DFT results

Q: What does r2SCAN+rVV10 give for RbNb6Se8 [P-3]?
A: The magnetic moment is 0.00 μB per atom.

Task: estimate the optB88-vdW result for CuKO2Tl2 [Pnnm, orthorhombic].
Answer: volume 22.9 Å³ per atom

Q: What does HSE06+D3 give for a neutral S vacancy in Ag2MgSiS4 [Pc]?
A: The change of the net moment by a vacancy is 0.00 μB.

Q: What does GGA-PBEsol give for ErInNi [P-62m, hexagonal]?
A: The bulk modulus is 100 GPa.

Q: What does r2SCAN+rVV10 give for HfLa3Sb5 [P6_3/mcm, hexagonal]?
A: The shear modulus is 38 GPa and the Young's modulus is 96 GPa.

Task: estimate the r²SCAN result for NSbZr3 [Cmcm, orthorhombic].
Answer: shear modulus 72 GPa and Young's modulus 186 GPa

Task: estimate the r²SCAN result for B2C2Mg [Pmmn, orthorhombic].
Answer: magnetic moment 0.00 μB per atom

Task: estimate the GGA-PBEsol result for rock-salt titanium(IV) carbide.
Answer: magnetic moment 0.00 μB per atom

Task: estimate the r²SCAN result for Ge2NY4 [I4/mmm, tetragonal].
Answer: surface energy of the lowest termination of the easiest face 0.87 J/m² and work function of the lowest termination of the easiest face 2.69 eV

Task: estimate the RPBE result for the (100) surface of SrNiSn3 [I4mm].
Answer: adsorption energy of whole CO2 in RPBE -0.59 eV

Q: What does r²SCAN give for Li3Ag3Sn2 [R3m]?
A: The volume is 17.8 Å³ per atom.

Q: What does r²SCAN give for Ti16H [P-3m1] (no spin)?
A: The volume is 16.4 Å³ per atom.

Task: estimate the r²SCAN result for Nb2Ta2Ti [C2/m, monoclinic].
Answer: formation energy 0.02 eV per atom

Q: What does r2SCAN+rVV10 give for SScSe [C2/m, monoclinic]?
A: The formation energy is -1.66 eV per atom.

Q: What does r2SCAN+rVV10 give for Cr2O8PbTl2 [R-3m, rhombohedral]?
A: The electron effective mass is 1.81 electron masses.

Task: estimate the HSE06, as a correction to r2SCAN+rVV10 result for the (001) face of Ba3Hf2O7 [I4/mmm, tetragonal].
Answer: ionisation energy by HSE06 4.68 eV and electron affinity by HSE06 at the most stable face -0.53 eV